Computed values

Task: estimate the HSE result for Cu2MgSiSeS3 in Cm.
Answer: calculated band gap 2.68 eV

Task: estimate the r²SCAN result for orthorhombic Ca2BiO2(PO4) in Cmc21.
Answer: net moment 0.00 μB/atom

Task: estimate the r²SCAN result for monoclinic CaHfSi2O7 in C2.
Answer: net moment 0.00 μB/atom

Q: What does GGA-PBEsol give for double perovskite Ca2ScTaO6?
A: The energy of formation is -3.30 eV/atom.

Q: What does r²SCAN give for hexagonal SrZn4O5 in P63mc?
A: The energy of formation is -1.75 eV/atom.

Task: estimate the r2SCAN+rVV10 result for cubic Sc3SnB(110) surface in Pm-3m.
Answer: work function 2.57 eV

Q: What does r²SCAN give for cubic ordered Mg0.125Zn0.875Se(110) surface in F-43m?
A: The surface energy is 0.43 J/m2.

Task: estimate the r²SCAN result for RbNaPrNbO5 in P4/nmm.
Answer: density 5.01 g/cm³ and energy above competing phases -38 meV/atom